r²SCAN+U predicts that the (11-20) surface plane of rhombohedral Ca4CoO6 [No. 167] (top layer 2 Ca, then 2 O, from the bulk band edges) has an ionization potential of 4.32 eV. r2SCAN gives the (20-1) surface plane of monoclinic Al4GeO8 [No. 12] (top layer O, then Al, from the bulk band edges) an ionization potential of 9.37 eV. r2SCAN predicts that the (001) surface of BaLa2In2O7 [P42/mnm] (ending in O over 2 In, from the bulk band edges) has an ionization potential of 5.26 eV. r2SCAN gives the (10-11) surface plane of rhombohedral Ba2O6TeZn [No. 166] (top layer half a layer of Te, then ZnO2, from the bulk band edges) an ionization potential of 5.50 eV. HSE06 predicts that the (110) surface plane of monoclinic Ca2Fe7O11 [No. 12] (top layer Ca, then FeO, from the bulk band edges) has an ionization potential of 3.35 eV. r2SCAN predicts that the (001) surface of Ca2Al(SO4)2ClF2·4H2O [I4/m] (ending in F over 4 H, from the bulk band edges) has an ionization potential of 8.77 eV. HSE06 gives the (010) surface plane of orthorhombic BaO4U [No. 57] (top layer Ba, then 2 O, from the bulk band edges) an ionization potential of 4.95 eV. r2SCAN gives the (100) surface of SrSe2O5 [P-1] (ending in O over O and 2 Se, from the bulk band edges) an ionization potential of 6.83 eV. r2SCAN predicts that the (110) surface plane of spodumene (AlLiO6Si2) (top layer O, then AlO, from the bulk band edges) has an ionization potential of 8.31 eV. r²SCAN+rVV10 gives the (010) surface plane of monoclinic BiCuO2 [No. 11] (top layer BiCuO2, then BiCuO2, from the bulk band edges) an ionization potential of 4.68 eV. r2SCAN gives the (130) surface plane of orthorhombic BaCoOS [No. 63] (top layer Co, then Ba, from the bulk band edges) an ionization potential of 3.62 eV. HSE06 predicts that the (20-1) surface plane of monoclinic GeTe6Ti [No. 12] (top layer Te, then Te and Te, from the bulk band edges) has an ionization potential of 4.92 eV.